Computed values

| Compound | System | Functional | Remark | Result |
|---|---|---|---|---|
| bare, unpassivated (001) surface of the monoclinic polymorph of HfO2 | B atom (bonded to 4 H and B; 1.5 Å above the adsorbate-free surface's top heavy atom) of intact adsorbed B2H6, areal coverage of 0.95 per square nanometer | HSE06 ΔSCF on r2SCAN+rVV10 geometries | its lab check passed, but had no case like this; the surface is metastable, as it has a lower form; at best metastable, as a reacted form is lower; a bond of the surface opens | binding energy E_b of the boron 1s level with respect to the vacuum level of the surface without adsorbates (calibrated to one measured line) 196.72 eV |
| clean W(110) | B atom (in BCl2; bonded to 2 Cl, and to 3 W of the surface) of the adsorbed product of the step BCl3 → BCl2* + Cl*, areal coverage of 0.88 per square nanometer | PBEsol ΔSCF on r2SCAN+rVV10 geometries | its lab check passed, but had no case like this; the product may have lower forms | B 1s core-level binding energy relative to E_F (calibrated against one experimental peak) 190.05 eV |
| m-HfO2(001) between two Ti3AlC(001) contacts | added B atom (bonded to 2 Al at 2.12 Å, 3 Ti at 2.23 to 2.41 Å and 1 Hf at 2.58 Å; 0.6 Å outside the electrode's outer plane) at interstitial B (0.6 Å outside the electrode's outer plane) in a stack | r2SCAN ΔSCF | atoms' shifts narrowly missed their lab check; one small model of the interface; the stack's own moments are left out; the oxide's binding energies are probably too high | Fermi-level-referenced B 1s binding energy (calibrated with one measured line) 186.70 eV |
| clean (100) surface of TiN | B atom (in BCl2; bonded to 2 Cl, and to N and Ti of the surface) of the adsorbed product of the step BCl3 → BCl2* + Cl*, areal coverage of 0.86 per square nanometer | RPBE ΔSCF on r2SCAN+rVV10 geometries | its lab check passed, but had no case like this; the product may have lower forms | B 1s core-level binding energy relative to E_F (calibrated against one experimental peak) 190.71 eV |
| bare GaN(10-10) | B atom (in B2H6; bonded to 3 H, and to N of the surface) of reacted B2H6 (rearranged), coverage 1.01 per nm² | r2SCAN ΔSCF on r2SCAN+rVV10 geometries | its lab check passed, but had no case like this; other products may be lower | binding energy E_b of the boron 1s level with respect to the vacuum level of the surface without adsorbates (calibrated to one measured line) 194.56 eV |